Computed values

[r²SCAN] interstitial hydrogen in amorphous tin zinc oxide (Sn:Zn = 1:1), +1 charge state, OH with O bonded to Zn×2 (2.01/2.15 Å) and Sn (2.18 Å), d(H···O) = 1.62 Å to the next O (remark: a learned potential made the glass; this method's wavenumbers just missed their lab check): ν_O-H (harmonic) = 2984 1/cm, O-H bond length = 1.002 angstrom, H Bader charge = 0.63 e
[r²SCAN] interstitial H in amorphous In-Ge oxide (In:Ge = 5:1), charge -1, as a hydroxyl whose O is bonded to In at 2.17 Å, In at 2.26 Å, with the next O 2.47 Å from H (remark: a learned potential made the glass; this method's wavenumbers just missed their lab check): ν_O-H (harmonic) = 3734 1/cm, O-H bond length = 0.967 angstrom, H Bader charge = 0.56 e
[r²SCAN] interstitial hydrogen in amorphous indium gallium magnesium oxide (In:Ga:Mg = 1:1:1), q = +1, O–H group with O–Mg = 2.03 Å, O–In = 2.17, 2.19 Å, H···O = 1.91 Å to the next O (remark: a learned potential made the glass; this method's wavenumbers just missed their lab check): ν_O-H (harmonic) = 3434 1/cm, O-H bond length = 0.980 angstrom, H Bader charge = 0.61 e
[r²SCAN] interstitial hydrogen in amorphous indium tin oxide (In:Sn = 1:1), q = +1, O–H group with O–Sn = 2.16 Å, O–In = 2.24, 2.39 Å, H···O = 1.74 Å to the next O (remark: a learned potential made the glass; this method's wavenumbers just missed their lab check): ν_O-H (harmonic) = 3187 1/cm, O-H bond length = 0.993 angstrom, H Bader charge = 0.62 e
[r²SCAN] interstitial hydrogen in amorphous indium tantalum oxide (In:Ta = 5:1), charge state -1, H forms a hydroxyl on an O with three In neighbours (2.13, 2.22, 2.36 Å), nearest other O 1.58 Å from H (remark: a learned potential made the glass; this method's wavenumbers just missed their lab check): ν_O-H (harmonic) = 3060 1/cm, O-H bond length = 0.995 angstrom, H Bader charge = 0.62 e